Simulation summary

Q: What does LDA give for a neutral Zn-on-Zr antisite in ZrCoZnIn (space group F-43m) (32-atom cell, from the pure elements) (remark: doubtful: it includes the strain energy of another functional's geometry)?
A: The E_f is 2.27 eV.

Q: What does BEEF-vdW give for a neutral As vacancy (4-fold site) in NaBe4As3 (space group R-3m) (32-atom cell, from the pure elements)?
A: The E_f is 2.96 eV.

Task: estimate the r²SCAN result for a neutral Mn vacancy (14-fold site) in Mn6BGe2 (space group P-62m) (27-atom cell, from the pure elements).
Answer: E_f 2.11 eV

Q: What does PET-OMAD-S (machine-learned potential) give for a neutral titanium vacancy in trigonal NbTi2C3 (space group P-3m1) (24-site supercell, all Δμ = 0 relative to the elemental phases)?
A: The E_f is 8.06 eV.

Q: What does r²SCAN give for a neutral S vacancy (site 1 of 4) in Cd3Hg3S4Te2 (space group P3m1) (48-atom cell, from the pure elements)?
A: The E_f is 3.30 eV.

Task: estimate the LDA result for a neutral As vacancy in InGa2N2As (space group Imm2) (30-atom cell, from the pure elements) (remark: doubtful: it includes the strain energy of another functional's geometry).
Answer: E_f -0.95 eV

Task: estimate the HSE result for a neutral yttrium vacancy (18-fold site) in hexagonal YNi2Al3 (space group P6/mmm) (36-site supercell, all Δμ = 0 relative to the elemental phases) (remark: doubtful: it includes the strain energy of another functional's geometry).
Answer: E_f 4.32 eV

Task: estimate the WC result for a neutral cadmium vacancy (site 3 of 3) in triclinic Cd3Hg3S5Se (space group P1) (36-site supercell, all Δμ = 0 relative to the elemental phases) (remark: doubtful: it includes the strain energy of another functional's geometry).
Answer: E_f 3.61 eV

Task: estimate the HSE06+D3(BJ) result for a neutral Te vacancy (next to 3 Sb) in BiSb2Te3 (space group P-3m1) (48-atom cell, from the pure elements) (remark: doubtful: it includes the strain energy of another functional's geometry).
Answer: E_f 2.39 eV

Task: estimate the r2SCAN+D3(BJ)-ATM result for a neutral Zn vacancy in YZnRhGe2 (space group I-4m2) (25-atom cell, from the pure elements).
Answer: E_f 0.59 eV

Q: What does HSE give for a neutral polonium-on-magnesium antisite defect in tetragonal MgIn2Po4 (space group I-4) (35-site supercell, all Δμ = 0 relative to the elemental phases) (remark: doubtful: it includes the strain energy of another functional's geometry)?
A: The E_f is 3.43 eV.

Q: What does r2SCAN+D3(BJ) give for a neutral O interstitial in InGaSTe (space group P-6m2) (32-atom cell, from the pure elements)?
A: The E_f is -0.84 eV.

Task: estimate the LDA result for a neutral gallium vacancy (site 5 of 7) in monoclinic Ga7P2As5 (space group Cm) (28-site supercell, all Δμ = 0 relative to the elemental phases) (remark: doubtful: it includes the strain energy of another functional's geometry).
Answer: E_f 3.35 eV

Q: What does HSE give for a neutral phosphorus-on-arsenic antisite defect (next to 4 In) in orthorhombic In3Ga3P4As2 (space group Pmm2) (24-site supercell, all Δμ = 0 relative to the elemental phases) (remark: doubtful: it includes the strain energy of another functional's geometry)?
A: The E_f is -0.05 eV.

Task: estimate the r2SCAN+SOC result for a neutral selenium-on-tellurium antisite defect in rhombohedral Ge4S2SeTe (space group R3m) (32-site supercell, all Δμ = 0 relative to the elemental phases) (remark: doubtful: it includes the strain energy of another functional's geometry).
Answer: E_f -0.45 eV

Task: estimate the HSE result for a neutral Ga-on-Pt antisite (site 1 of 3) in Ca2Pt4Zn3Ga (space group P-4m2) (30-atom cell, from the pure elements) (remark: doubtful: it includes the strain energy of another functional's geometry).
Answer: E_f 1.35 eV

Task: estimate the HSE result for a neutral yttrium vacancy in tetragonal Y2PdAg (space group P4/mmm) (32-site supercell, all Δμ = 0 relative to the elemental phases) (remark: doubtful: it includes the strain energy of another functional's geometry).
Answer: E_f 1.75 eV

Q: What does rSCAN give for a neutral ruthenium-on-zirconium antisite defect (site 3 of 3) in orthorhombic Zr5Ru6Al (space group Immm) (24-site supercell, all Δμ = 0 relative to the elemental phases) (remark: doubtful: it includes the strain energy of another functional's geometry)?
A: The E_f is 3.01 eV.

Task: estimate the HSE result for a neutral boron-on-arsenic antisite defect (site 2 of 2) in trigonal B3N2As (space group P3m1) (48-site supercell, all Δμ = 0 relative to the elemental phases) (remark: doubtful: it includes the strain energy of another functional's geometry).
Answer: E_f -3.07 eV

Task: estimate the GGA-PBEsol result for a neutral Mg vacancy in MgTiCu4 (space group F-43m) (24-atom cell, from the pure elements).
Answer: E_f 2.08 eV

Task: estimate the HSE result for a neutral Sn-on-Mg antisite in Mg2YSnN (space group P4/mmm) (30-atom cell, from the pure elements) (remark: doubtful: it includes the strain energy of another functional's geometry).
Answer: E_f 2.44 eV

Task: estimate the HSE result for a neutral Ge interstitial in Ti4GeC2P (space group P-6m2) (32-atom cell, from the pure elements) (remark: doubtful: it includes the strain energy of another functional's geometry).
Answer: E_f 2.99 eV

Q: What does HSE give for a neutral Pd vacancy (4-fold site) in Y2Pd3CuGa4 (space group P-4m2) (30-atom cell, from the pure elements) (remark: doubtful: it includes the strain energy of another functional's geometry)?
A: The E_f is 1.50 eV.

Q: What does LAK give for a neutral gold-on-silver antisite defect (6-fold site) in monoclinic Ag3AuS2 (space group C2/c) (24-site supercell, all Δμ = 0 relative to the elemental phases) (remark: doubtful: it includes the strain energy of another functional's geometry)?
A: The E_f is 0.31 eV.

Q: What does r2SCAN+rVV10 give for a neutral yttrium vacancy (site 2 of 2) in trigonal YScAlN3 (space group P3m1) (48-site supercell, all Δμ = 0 relative to the elemental phases) (remark: doubtful: it includes the strain energy of another functional's geometry)?
A: The E_f is 8.69 eV.

Q: What does BEEF-vdW give for a neutral selenium vacancy (site 1 of 4) in monoclinic SnPt2S2Se4 (space group Cm) (36-site supercell, all Δμ = 0 relative to the elemental phases) (remark: doubtful: it includes the strain energy of another functional's geometry)?
A: The E_f is 1.59 eV.

Task: estimate the MACE-MPA-0 (machine-learned potential) result for a neutral indium interstitial in monoclinic Ba3In4Ge2 (space group C2/m) (27-site supercell, all Δμ = 0 relative to the elemental phases).
Answer: E_f 0.82 eV

Task: estimate the r²SCAN result for a neutral Cd interstitial in Cd4HgZnS6 (space group P3m1) (36-atom cell, from the pure elements).
Answer: E_f 1.30 eV

Task: estimate the GGA-PBEsol result for a neutral aluminum-on-selenium antisite defect in tetragonal CuAlSe2 (space group P42/m) (32-site supercell, all Δμ = 0 relative to the elemental phases).
Answer: E_f 2.94 eV

Task: estimate the r²SCAN result for a neutral cobalt vacancy (next to 5 Ge and 8 Ni) in monoclinic Co2Ni6SiGe3 (space group Pm) (24-site supercell, all Δμ = 0 relative to the elemental phases).
Answer: E_f 0.05 eV

Q: What does LDA give for a neutral tellurium vacancy (site 3 of 3) in orthorhombic ordered In0.75Ga0.25Te (space group Pmmm) (32-site supercell, all Δμ = 0 relative to the elemental phases) (remark: doubtful: it includes the strain energy of another functional's geometry)?
A: The E_f is 1.72 eV.

Task: estimate the r²SCAN result for a neutral germanium vacancy in monoclinic LaNi2GeN (space group C2/c) (30-site supercell, all Δμ = 0 relative to the elemental phases).
Answer: E_f 2.77 eV